DFT results

- free-standing (101) slab of polar orthorhombic (Pca21) HfO₂ with 8 cation layers, polar axis c, with 5 H2O taken up on each face per 36 Å² cell: LDA on r2SCAN+rVV10 geometries (remark: the same calculation in r2SCAN+rVV10 missed its lab check; includes the effect of the field from its faces' net charge; it may have no barrier to the lower form; only metastable) energy change from the bare film (per H2O taken up, negative if favorable) -1.555 eV